BaMg2Pb in P4/mmm by DFT (PBEsol) → density of states within about 0.2 eV of the Fermi level 0.649 states/eV per atom, mean Fermi velocity 5.136 10⁵ m/s
BaPd2CSe in P4mm by DFT (PBEsol) → density of states within about 0.2 eV of the Fermi level 0.360 states/eV per atom
Li3TlTe3 in Pm-3m, +1% isotropic strain within the (111) plane by PW91 → density of states within about 0.2 eV of the Fermi level 0.442 states/eV per atom
MoReS4 in Pm by PW91 → density of states within about 0.2 eV of the Fermi level 0.520 states/eV per atom
B1 hafnium nitride by optB88-vdW → density of states within about 0.2 eV of the Fermi level 0.300 states/eV per atom
NiAgCu4Al2 in R3m, +1.6% strain along [11-20], no Poisson relaxation by DFT (PBEsol) → density of states within about 0.2 eV of the Fermi level 0.307 states/eV per atom, energy relative to the unstrained cell 2.236 meV/atom, uniaxial stress, positive in tension 3.850 GPa
bcc Sn in Im-3m by DFT (PBEsol) → density of states within about 0.2 eV of the Fermi level 0.572 states/eV per atom, mean Fermi velocity 14.95 10⁵ m/s, elastic constant C11 46.17 GPa, elastic constant C12 59.72 GPa, elastic constant C44 20.80 GPa
ordered Zn0.25Mg0.75 in P6_3/mmc by DFT-LDA → density of states within about 0.2 eV of the Fermi level 0.317 states/eV per atom
La2Au4GaSb in R-3m, +1.2% isotropic strain within the (10-10) plane by DFT (PBEsol) (remark: doubtful) → density of states within about 0.2 eV of the Fermi level 0.407 states/eV per atom
ZrVSe2Te2, sheet, isotropic in-plane strain of +0.8% by PW91 → density of states within about 0.2 eV of the Fermi level 0.569 states/eV per atom, spin polarisation near the Fermi level 64.25 %, largest spin moment on one atom 1.293 μB
1T-iridium ditelluride, +0.75% isotropic strain within the (11-20) plane by rev-vdW-DF2 → density of states within about 0.2 eV of the Fermi level 0.668 states/eV per atom, mean Fermi velocity 4.909 10⁵ m/s, energy relative to the unstrained cell 0.720 meV/atom, mean in-plane stress, positive in tension 0.596 GPa
YCI, sheet, uniaxially strained by +1% along a shortest lattice vector by DFT (PBE) → density of states within about 0.2 eV of the Fermi level 0.297 states/eV per atom, energy relative to the unstrained cell 0.625 meV/atom, uniaxial stress, positive in tension 0.935 N/m
HgTiNSb in P3m1, at 4 GPa by DFT (PBE) (remark: doubtful) → density of states within about 0.2 eV of the Fermi level 0.130 states/eV per atom
TaVRe in Imma, +2% uniaxial strain along [001], other dimensions held by DFT (PBEsol) → density of states within about 0.2 eV of the Fermi level 0.924 states/eV per atom, energy relative to the unstrained cell 6.590 meV/atom, uniaxial stress, positive in tension 6.834 GPa
Nb6CN2 in P312 by vdW-DF-cx → density of states within about 0.2 eV of the Fermi level 0.338 states/eV per atom
Co3PdNi3 in R3 by LAK → density of states within about 0.2 eV of the Fermi level 0.836 states/eV per atom, spin polarisation near the Fermi level -71.82 %, largest spin moment on one atom 2.014 μB
rock-salt zirconium monosulfide in Fm-3m by BLYP → density of states within about 0.2 eV of the Fermi level 0.723 states/eV per atom, mean Fermi velocity 7.454 10⁵ m/s
Pb4C3Ge in P-4m2 by rSCAN (remark: doubtful) → density of states within about 0.2 eV of the Fermi level 0.155 states/eV per atom
L11 PtCu in R-3m, [0001] axis strained uniaxially by +1% by DFT (PBE) → density of states within about 0.2 eV of the Fermi level 0.434 states/eV per atom, mean Fermi velocity 7.446 10⁵ m/s, energy relative to the unstrained cell 1.180 meV/atom, uniaxial stress, positive in tension 2.557 GPa
copper monotelluride, sheet by DFT (r2SCAN) → density of states within about 0.2 eV of the Fermi level 0.333 states/eV per atom
ZrNi3 in Pm-3m by r²SCAN+rVV10 (remark: doubtful: the average over energy may be far from the value at the Fermi level itself, and can even change the other way) → density of states within about 0.2 eV of the Fermi level 1.137 states/eV per atom, mean Fermi velocity 1.187 10⁵ m/s
Cu2HN in R3m by PBE+D3(BJ) → density of states within about 0.2 eV of the Fermi level 0.161 states/eV per atom, mean Fermi velocity 2.058 10⁵ m/s
KBiTi2Se6 in P4/mmm by DFT (PBEsol) (remark: doubtful) → density of states within about 0.2 eV of the Fermi level 0.334 states/eV per atom
Li2CuAs in Fm-3m, lattice parameters set to Li2NaAs values by PBE+D4 → density of states within about 0.2 eV of the Fermi level 0.360 states/eV per atom, mean Fermi velocity 5.213 10⁵ m/s